First-principles data

Calculations on a manganese interstitial (Mn(i)) in cubic Zn4SeS3 [P-43m] (chemically ordered alloy) with r²SCAN yield a dNN(Mn–S) at q = +2 of 2.37 Å, a dNN(Mn–S) at q = +1 of 2.31 Å, a dNN(Mn–S) at q = 0 of 2.24 Å and a dNN(Mn–S) at q = -1 of 2.38 Å.